crystal, symmetry, theory, undoped electrical conductivity over relaxation time at 600 K [×10¹⁸ per Ω m s], undoped electrical conductivity over relaxation time at 900 K [×10¹⁸ per Ω m s]
ZnSnAsP, "Cc, monoclinic", HSE06 with spin–orbit coupling, 4.1e-05, 0.0034